tetragonal BaTiO3 (P4mm), Bi on Ti's site | DD-RSH-CAM (remark: the perfect host is probably unstable at 0 K; this method missed its lab check) | upper limit of the stable charge-state range: 1 e | lowest value of q among the stable charge states: -1 e
monoclinic hafnium oxide, nearest-neighbor $\mathrm{W_{Hf}}$–$\mathrm{O_{i}}$ pair, charge +1, spin 1/2, about C1 symmetry, nucleus: O with 1 O at 2.03 Å and 3 Hf at 2.09 to 2.19 Å, 2.03 Å from the atom with the most spin | r2SCAN on HSE06 geometries (remark: this charge is never the stable one) | nuclear quadrupole coupling constant of ¹⁷O: -4.05 MHz | net unpaired spin inside the atomic Voronoi polyhedron: 0.395 electrons
diffusion of the pair of substitutional Ta and a vacancy on Si sites in bulk C11b MoSi2 | DFT (PBEsol) (remark: not checked against measurements) | migration barrier E$_{m}$: 1.24 eV
Rh(acac)(cod) adsorbed on Rh(211) precovered with 7.9 O per nm², 1.78 nm² cell, acac: acetylacetonate, cod: 1,5-cyclooctadiene | optB88-vdW//rev-vdW-DF2 (remark: the same calculation in rev-vdW-DF2 missed its lab check on clean surfaces; the surface itself rearranges) | adsorption energy ΔE$_{ads}$ (exothermic negative): -2.01 eV
rutile tin dioxide, iron diffusing interstitially, path: the lowest for long-range travel along one line, charge +3 | DFT (r2SCAN) (remark: the supercell may bias an open shell's anisotropy; not checked against measurements) | activation energy for migration under hydrostatic strain, volume change -1.5%: 0.224 eV | activation energy for migration under hydrostatic strain, volume change +1.5%: 0.152 eV | E$_{m}$ at -2% biaxial (001) in-plane strain: 0.246 eV | E$_{m}$ at +2% biaxial (001) in-plane strain: 0.129 eV | migration energy at -1% strain under uniaxial stress along [100], most favorable orientation: 0.262 eV | migration energy at +1% strain under uniaxial stress along [100], most favorable orientation: 0.251 eV
gas-phase ion-pair formation e⁻ + Y(NHMe)3 → Y(NHMe)2⁺ + NHMe⁻ + e⁻ | ωB97M-V//ωB97X-D3(BJ) (remark: not checked against measurements) | thermodynamic energy threshold E$_{thr}$ at 0 K: 8.66 eV
second transition state in the aqueous cleavage of the Si-N bond of Si(SiH3)2(NH2)-NHSiH3 (a cluster model of silicon-rich nitride) by HF2⁻, 3 further explicit waters, etchant at 1 mol/L, associative path; at this point: Si-F forms | ωB97M-V/SMD//B3LYP-D4 | bond order (Wiberg) of the Si–N linkage to the departing fragment: 0.65 | IAO partial charge of the central Si: 1.07 e | intrinsic atomic orbital (IAO) charge of the departing nitrogen: -1.16 e | Wiberg index for the partially formed Si-F bond: 0.20
amorphous In-Ga oxide (In:Ga = 1:5), In atom (neighbours O at 2.12, 2.15, 2.16, 2.20, 2.22 and 2.26 Å; nearest metal Ga at 3.09 Å; 4.85 Å from the defect) at an O vacancy holding one H (charge 0; as H on metal; the missing O was bonded to 1 In and 2 Ga; nearest metals Ga at 1.9 Å, In at 2.2 Å, Ga at 2.3 Å, Ga at 3.1 Å and Ga at 3.5 Å) | DFT (r2SCAN) (remark: a learned potential made the glass; this form is never the stable one in HSE06) | s-channel spin population in the atom's projector augmented-wave sphere: 0.003 electrons | p-projected spin density integrated over the atomic PAW sphere: 0.002 electrons | local d spin magnetization in the PAW sphere: 0.001 electrons
substitutional gadolinium at the Zr site in the 180° polarization domain wall lying on (100) in Pca2_1 ZrO$_{2}$, tetragonal motif maintained across the boundary, polar layers not offset, defect with charge -1 at (0, 0, 0) in the paraelectric parent cell, 51 Å² of boundary per defect, boundary motion via O ions shifting inside their own cation tetrahedra | HSE06 on r2SCAN+rVV10 geometries (remark: not checked against measurements; depends on the cell's width) | domain-wall propagation barrier in the absence of the defect, at equal wall area: 0.210 eV
aqueous species Y(C$_{2}$H$_{4}$O$_{7}$P$_{2}$)(H$_{2}$O)$_{4}$⁻, capped trigonal prismatic, singlet, ligand bound by 3 phosphoryl O, protonated at alcohol O; ligand, in any protonation state: 1-hydroxyethane-1,1-diphosphonate | ωB97M-V/SMD//B3LYP-D4 with no outer waters | energy of the highest occupied molecular orbital: -9.280 eV | E(LUMO) (may correspond to a diffuse state): 0.557 eV | continuum solvation free energy ΔG$_{solv}$: -683.0 kJ mol⁻¹ | dipole moment (origin at the center of mass): 33.31 D
alpha-alumina (No. 167), nearest-neighbor $\mathrm{C_{O}}$–$\mathrm{Ca_{Al}}$ pair, charge -1, spin 1, about C1 symmetry, nucleus: Ca with 5 O at 2.07 to 2.34 Å and 1 C at 2.34 Å, part of the defect, 2.34 Å from the atom with the most spin | r2SCAN on HSE06 geometries | ⁴³Ca nuclear quadrupole coupling constant: -4.82 MHz | net unpaired spin inside the atomic Voronoi polyhedron: 0.059 electrons
dried amorphous SiO2, with strained, exposed Si and 1.4 free OH per nm², reaction O-H* + WF6 → O-WF5* + HF (first ligand exchange), computational cell spanning 1.45 nm^2 | HSE06-D3(BJ)//r2SCAN+rVV10 with a ωB97M-V cluster correction (remark: not checked against measurements; may bind too strongly, as part of the slab is held; one patch of a glass that a learned potential made) | reactant E$_{ad}$ (negative for exothermic adsorption): -0.55 eV
gaseous LaCl3(NHMe2), name: trichloro(dimethylamine)lanthanum | binary-encounter-Bethe (BEB) theory on G0W0 levels//ωB97X-D3(BJ) (remark: not checked against measurements) | total cross section for ionization by electron impact at 100 eV: 23.4 Å² | total cross section for ionization by electron impact at 200 eV: 18.1 Å² | total cross section for ionization by electron impact at 500 eV: 10.4 Å² | total cross section for ionization by electron impact at 1000 eV: 6.24 Å²
cubic Y2O3 (Ia-3), Al on Y's site next to a vacancy of O, charge -1, spin 1/2, on the Y site with 6 O at a mean 2.28 Å, about C1 symmetry, nucleus: Y with 5 O at 2.24 to 2.36 Å, with the most spin | DD-PBE0 on HSE06 geometries | net unpaired spin inside the atomic Voronoi polyhedron: 0.224 electrons
amorphous In-Ga oxide (In:Ga = 1:1), Ga atom (bonded to 4 O; 2.78 Å from the defect) at interstitial H (charge +1; as a hydroxyl; nearest metals In at 2.5 Å, In at 2.6 Å, In at 2.7 Å, Ga at 2.8 Å and Ga at 2.8 Å) | DFT (r2SCAN) (remark: such values missed their lab check; a learned potential made the glass; includes a lasting rearrangement of the glass) | NQCC C_Q for Ga-71: 17.7 MHz | quadrupolar asymmetry: 0.78
amorphous In-Ga oxide (In:Ga = 1:2), O atom (bonded to 1 In and 2 Ga; 2.81 Å from the defect) at an O vacancy holding one H (charge -1; as H on metal; the missing O was bonded to 3 Ga; nearest metals Ga at 2.0 Å, Ga at 2.0 Å, Ga at 2.6 Å, In at 3.2 Å and Ga at 3.3 Å) | DFT (r2SCAN) (remark: such values missed their lab check; a learned potential made the glass; metals trap two of the electrons, and in HSE06 such forms are almost never as stable as charge +1) | oxygen-17 quadrupolar coupling C_Q: 5.64 MHz | quadrupolar asymmetry: 0.61